DFT results

We ran r²SCAN+rVV10 on a single W adatom on Cu(111) with Ta in a quarter of its top layer (remark: a lower site may have been missed; the adatom is metastable, as it's lower once it enters or rearranges the surface; the adatom is partly embedded, or the surface buckles under it; the added element's arrangement is assumed) and found that its place-exchange energy with a surface atom is -2.456 eV.